Simulation summary

We ran DFT-HSE06 on interstitial H near the interface of Si3N4 on Si(111) (0.3 Å into the Si from interface 1, bonded to 1 N at charge +1, bonded to 1 Si at charge -1) (remark: one site in one model) and found that its net spin moment (charge state -1) is 0.00 μB, its length of the H atom's shortest bond, to Si (charge state -1) is 1.477 Å and its intrinsic atomic orbital (IAO) charge of the H atom (charge state -1) is -0.14 e. We ran DFT-HSE06 on oxygen interstitial near the heterointerface of an amorphous HfO2 film on amorphous Al2O3 (0.9 Å into the amorphous HfO2 from interface 1, bonded to 1 Hf + 1 O at charge +2, bonded to 2 Al + 1 Hf at charge -2) (remark: one site in one model) and found that its net spin moment (charge state +1) is 1 μB, its length of the O atom's shortest bond, to O (charge state +1) is 1.299 Å, its intrinsic atomic orbital (IAO) charge of the O atom (charge state +1) is -0.15 e and its largest Hirshfeld spin of one atom, on O (charge state +1) is 0.47 μB. When P on Si's site with added H near the interface of HfO2/SiO2 on Si(001) (interface 1 (SiO2 on the upper Si(001) face), 2.1 Å into the Si) is calculated with DFT-HSE06 (remark: one site in one model), the net spin moment (charge state +2) is 0.00 μB. We ran DFT-HSE06 on indium substituting for silicon near the interface of amorphous SiO2 on amorphous InGaZnO4 (layer: amorphous SiO2, distance from interface 1: 0.2 Å, bonded atoms: 4 O) (remark: one site in one model) and found that its net spin moment (charge state 0) is 1 μB, its length of the In atom's shortest bond, to O (charge state 0) is 1.953 Å, its intrinsic atomic orbital (IAO) charge of the In atom (charge state 0) is 1.25 e and its largest Hirshfeld spin of one atom, on O (charge state 0) is 0.62 μB. When S on Si's site near the interface of pseudomorphic Si0.75Ge0.25 on Si(001) (2.1 Å into the Si from interface 1, at a site bonded to 4 Si) is calculated with DFT-HSE06 (remark: one site in one model), the net spin moment (charge state 0) is 0.00 μB, the length of the S atom's shortest bond, to Si (charge state 0) is 2.350 Å and the intrinsic atomic orbital (IAO) charge of the S atom (charge state 0) is -0.18 e. When O-deficient site (V_O) with added H close to the a-La2O3/a-HfO2 interface (d_int = 0.5 Å (in a-HfO2, from interface #1)) is calculated with DFT-HSE06 (remark: one site in one model), the net spin moment (charge state +1) is 0.00 μB, the length of the H atom's shortest bond, to Hf (charge state +1) is 2.057 Å and the intrinsic atomic orbital (IAO) charge of the H atom (charge state +1) is -0.29 e. We ran DFT-HSE06 on carbon interstitial near the heterointerface of an amorphous HfO2 film on amorphous InGaZn4O7 (4.5 Å into the amorphous InGaZn4O7 from interface 2, bonded to 3 O at charge +4, bonded to 1 Ga + 2 O at charge +2) (remark: one site in one model; the defect moves or rebonds away from this site) and found that its net spin moment (charge state +3) is 1 μB, its length of the C atom's shortest bond, to O (charge state +3) is 1.258 Å, its intrinsic atomic orbital (IAO) charge of the C atom (charge state +3) is 0.73 e and its largest Hirshfeld spin of one atom, on Ga (charge state +3) is 0.46 μB. We ran DFT-HSE06 on H_i near the SiO2/Si0.5Ge0.5(001) interface, Si0.5Ge0.5 strained to Si (0.9 Å deep in the amorphous SiO2 measured from interface #2, number of bonds: 1 to O for charge +1 e, 1 to Si for charge -1 e) (remark: one site in one model; its rebonding leaves an atom further out short of a bond) and found that its net spin moment (charge state 0) is 1 μB, its length of the H atom's shortest bond, to Si (charge state 0) is 1.476 Å, its intrinsic atomic orbital (IAO) charge of the H atom (charge state 0) is -0.19 e and its largest Hirshfeld spin of one atom, on Si (charge state 0) is 0.45 μB. We ran DFT-HSE06 on manganese on the boron site in freestanding monolayer h-BN (remark: such sites, shapes and spins missed their lab check) and found that its net spin moment (charge +1) is 3 μB, its distance from the Mn atom to its nearest neighbour, N (charge +1) is 1.75 Å, its Bader charge of the Mn atom (charge +1) is 1.58 e, its net spin moment (charge 0) is 4 μB, its distance from the Mn atom to its nearest neighbour, N (charge 0) is 1.81 Å and its Bader charge of the Mn atom (charge 0) is 1.50 e. We ran DFT-HSE06 on interstitial H near the interface of amorphous ZrO2 on amorphous Al2O3 (1.6 Å into the amorphous ZrO2 from interface 2, bonded to 1 O at charge +1, bonded to 2 Zr at charge -1) (remark: one site in one model; its depth differs with its charge) and found that its net spin moment (charge state +1) is 0.00 μB, its length of the H atom's shortest bond, to O (charge state +1) is 0.965 Å and its intrinsic atomic orbital (IAO) charge of the H atom (charge state +1) is 0.38 e. When an O-vacancy defect close to the Al2O3 (amorphous)/ZnO(11-20) heterointerface (2.3 Å into the ZnO from interface 1, site bonded to 4 Zn) is calculated with DFT-HSE06 (remark: one site in one model), the net spin moment (charge state +1) is 1 μB, the shortest distance across the vacancy, Zn-Zn (charge state +1) is 3.15 Å and the largest Hirshfeld spin of one atom, on Zn (charge state +1) is 0.21 μB. We ran r²SCAN+rVV10 on one B atom on free-standing pristine monolayer 1H-WSe2 (where it lands) (remark: bonds of the sheet break open) and found that its net spin moment is 1 μB. We ran DFT-HSE06 on interstitial hydrogen close to the interface of o-Hf0.5Zr0.5O2(100) with amorphous Al2O3 (0.9 Å into the orthorhombic Hf0.5Zr0.5O2 from interface 2, bonded to 1 O at charge +1, bonded to 1 Al + 1 Hf + 1 Zr at charge -1) (remark: one site in one model) and found that its net spin moment (charge state -1) is 0.00 μB, its length of the H atom's shortest bond, to Al (charge state -1) is 1.765 Å and its intrinsic atomic orbital (IAO) charge of the H atom (charge state -1) is -0.29 e. We ran DFT-HSE06 on an As vacancy decorated with 2 H near the interface of Al2O3 on an As-terminated In0.5Ga0.5As(001) substrate (in the In0.5Ga0.5As, 1.1 Å away from interface 1 with Al2O3, top (001) face, arsenic termination) (remark: one site in one model) and found that its net spin moment (charge state -1) is 0.00 μB. When missing Al atom near the interface of an Al2O3 film on Al0.25Ga0.75N(0001) (d = 0.8 Å from interface 1 into Al0.25Ga0.75N, (0001) Ga-face of Al0.25Ga0.75N abutting Al2O3, NN: 3 N + 1 O) is calculated with DFT-HSE06 (remark: one site in one model; the defect moves or rebonds away from this site), the net spin moment (charge state +3) is 0.00 μB and the shortest distance across the vacancy, N-N (charge state +3) is 1.11 Å. When Ta on W's site in free-standing monolayer WS2 (2H) under 4% biaxial tension is calculated with DFT-HSE06 (remark: such sites, shapes and spins missed their lab check), the net spin moment (charge +1) is 0.0 μB, the distance from the Ta atom to its nearest neighbour, S (charge +1) is 2.47 Å, the Bader charge of the Ta atom (charge +1) is 1.92 e, the net spin moment (charge 0) is 1 μB, the distance from the Ta atom to its nearest neighbour, S (charge 0) is 2.47 Å and the Bader charge of the Ta atom (charge 0) is 1.91 e. We ran DFT-HSE06 on Ge_2O≡Ge dangling bond near the Ge(001)/SiO2 interface (distance from interface 1 into the Ge: 0.6 Å) (remark: one site in one model) and found that its net spin moment (charge state -1) is 0.00 μB, its length of the Ge atom's shortest bond, to O (charge state -1) is 1.813 Å and its intrinsic atomic orbital (IAO) charge of the Ge atom (charge state -1) is 0.37 e. We ran DFT-HSE06 on an O vacancy with added H near the interface of amorphous La2O3 on amorphous SiO2 (3.1 Å into the amorphous La2O3 from interface 1) (remark: one site in one model; the passivant doesn't stay bonded at the defect; its depth differs with its charge) and found that its net spin moment (charge state +2) is 1 μB, its length of the H atom's shortest bond, to O (charge state +2) is 0.980 Å, its intrinsic atomic orbital (IAO) charge of the H atom (charge state +2) is 0.32 e and its largest Hirshfeld spin of one atom, on La (charge state +2) is 0.29 μB. When an O vacancy near the interface of Hf0.5Zr0.5O2/SiO2 on Si(001) (1.1 Å into the amorphous Hf0.5Zr0.5O2 from interface 2, the first interface of SiO2 with Hf0.5Zr0.5O2, at a site bonded to 1 Hf + 2 Zr) is calculated with DFT-HSE06 (remark: one site in one model), the net spin moment (charge state 0) is 0.00 μB and the shortest distance across the vacancy, Hf-Zr (charge state 0) is 3.27 Å. When an extra Rh atom in silicon-rich hydrogenated amorphous silicon nitride (SiN:H) with 13% H (charge +1, mean over cells) is calculated with DFT-r2SCAN (remark: the glass is a bond-switching model), the net spin moment (at the transition state of migration) is 0.0 μB, the distance from Rh to its nearest atom (at the transition state of migration) is 1.64 Å and the strain energy of the glass (at the transition state of migration) is 1.83 eV. When V_O + 2 H near the a-ZrO2/a-SiO2 interface (d_int = 1.2 Å (in a-ZrO2, from interface #1)) is calculated with DFT-HSE06 (remark: one site in one model), the net spin moment (charge state +2) is 0.00 μB. When the C interstitial near the Al2O3/4H-SiC(0001) interface (2.8 Å into the amorphous Al2O3 from interface 1, the Si face, (0001), of 4H-SiC against Al2O3, bonded to 1 Al + 2 O at charge +2, bonded to 2 Al + 1 H + 1 O at charge -2) is calculated with DFT-HSE06 (remark: one site in one model; its rebonding leaves an atom further out short of a bond; the defect moves or rebonds away from this site), the net spin moment (charge state -2) is 0.00 μB, the length of the C atom's shortest bond, to H (charge state -2) is 1.107 Å and the intrinsic atomic orbital (IAO) charge of the C atom (charge state -2) is -0.65 e. We ran DFT-HSE06 on an N vacancy decorated with 2 H atoms in the interfacial region of Al2O3 on GaN(0001) (interface 2 (Al2O3 on N-polar GaN(000-1)), 6.2 Å into the GaN) (remark: one site in one model) and found that its net spin moment (charge state -1) is 0.00 μB. When interstitial H near the interface of orthorhombic HfO2(100) on amorphous SiO2 (2.8 Å into the amorphous SiO2 from interface 2, bonded to 1 O at charge +1, bonded to 1 Hf + 1 Si at charge -1) is calculated with DFT-HSE06 (remark: one site in one model; its depth differs with its charge), the net spin moment (charge state -1) is 0.00 μB, the length of the H atom's shortest bond, to Si (charge state -1) is 1.637 Å and the intrinsic atomic orbital (IAO) charge of the H atom (charge state -1) is -0.28 e. We ran DFT-HSE06 on Ge on Si's site near the interface of SiO2 on Si0.75Ge0.25(110) strained to Si (layer: amorphous SiO2, distance from interface 1: 5.0 Å, bonded atoms: 4 O) (remark: one site in one model) and found that its net spin moment (charge state 0) is 0.00 μB, its length of the Ge atom's shortest bond, to O (charge state 0) is 1.711 Å and its intrinsic atomic orbital (IAO) charge of the Ge atom (charge state 0) is 1.75 e. When Fe on Mo's site beside a vacancy of Se in free-standing monolayer 2H-MoSe2 is calculated with DFT-HSE06 (remark: such sites, shapes and spins missed their lab check), the net spin moment (charge -2) is 4 μB, the distance from the Fe atom to its nearest neighbour, Se (charge -2) is 2.43 Å and the Bader charge of the Fe atom (charge -2) is 0.95 e. We ran DFT-HSE06 on Al adsorbed on free-standing monolayer 1T-SnS2 (remark: the same atoms are lower as another defect; such sites, shapes and spins missed their lab check) and found that its net spin moment (charge -1) is 0.0 μB, its distance from the Al atom to its nearest neighbour, S (charge -1) is 2.21 Å and its Bader charge of the Al atom (charge -1) is 2.24 e. We ran RPBE-D3(0) on r²SCAN+rVV10 geometries on one Cl2 molecule on freestanding 1H-MoS2 monolayer with a Mo-centred vacancy complex that removes all six bonded S (dissociatively chemisorbed) (remark: one such state, which may not be the lowest) and found that its net spin moment is 0.00 μB, its size of the largest atomic moment that opposes the main one (in its PAW sphere) is 0.16 μB and its size of the largest atomic moment (in its PAW sphere) is 0.23 μB. When interstitially incorporated H close to where an amorphous HfO2 film meets a single layer of WSe2 (0.4 Å into monolayer WSe2 from interface 2, bonded to 1 O in charge state +1 and to 2 Hf in charge state -1) is calculated with HSE06+D3(BJ) (remark: one site in one model; its depth differs with its charge), the net spin moment (charge state -1) is 0.00 μB, the length of the H atom's shortest bond, to Hf (charge state -1) is 2.042 Å and the intrinsic atomic orbital (IAO) charge of the H atom (charge state -1) is -0.31 e. We ran DFT-HSE06 on a Ga vacancy near the interface of SiO2 on the polar faces of GaN (1.2 Å into the GaN from interface 2, the N face, (000-1), of GaN against SiO2, at a site bonded to 4 N) (remark: one site in one model; the defect moves or rebonds away from this site) and found that its net spin moment (charge state -3) is 0.00 μB and its shortest distance across the vacancy, N-N (charge state -3) is 2.83 Å. When interstitial hydrogen near the interface between GeO2 and Ge(001) (1.9 Å deep in the amorphous GeO2 measured from interface #2, number of bonds: 1 to O for charge +1 e, 1 to Ge for charge -1 e) is calculated with DFT-HSE06 (remark: one site in one model), the net spin moment (charge state +1) is 0.00 μB, the length of the H atom's shortest bond, to O (charge state +1) is 0.982 Å and the intrinsic atomic orbital (IAO) charge of the H atom (charge state +1) is 0.39 e. When interstitially incorporated O close to where an amorphous HfO2 film meets a single layer of MoS2 (0.0 Å into the monolayer MoS2 from interface 2, bonded to 1 Hf + 1 S at charge 0, bonded to 1 Hf + 1 S at charge -2) is calculated with HSE06+D3(BJ) (remark: one site in one model), the net spin moment (charge state 0) is 0.00 μB, the length of the O atom's shortest bond, to S (charge state 0) is 1.505 Å and the intrinsic atomic orbital (IAO) charge of the O atom (charge state 0) is -0.83 e.